Computed values

Compound  Space group  Case  Theory  Result
L12 Ni3Fe  Pm-3m  Ir substituting for Ni, 1 in 24  HSE06  density of states within about 0.4 eV of the Fermi level 0.232 states/eV per atom; spin polarisation near the Fermi level -10.95 %; largest spin moment on one atom 3.517 μB
TiCu2Al  P4mm  -  PBEsol  density of states within about 0.4 eV of the Fermi level 0.463 states/eV per atom
Al3 As2 Ga1 N2  No. 6  Si substituting for Al (site 1 of 3), substitution level 1/12  PBEsol  density of states within about 0.4 eV of the Fermi level 0.093 states/eV per atom
FeMoO₄ (iron(II) molybdate)  No. 216  N substituting for O, substitution level 1/16  PBEsol  density of states within about 0.4 eV of the Fermi level 0.359 states/eV per atom; spin polarisation near the Fermi level -99.94 %; net spin moment of the cell 17 μB; largest spin moment on one atom 3.332 μB